LAK run on NiAsSe (space group P213), structure optimized with r2SCAN finished: Fermi velocity averaged over the Fermi surface = 4.02 ×10⁵ m/s
DFT (r2SCAN) run on Sc2Au2Sn (space group P4/mbm), structure optimized with r2SCAN finished: Fermi velocity averaged over the Fermi surface = 6.52 ×10⁵ m/s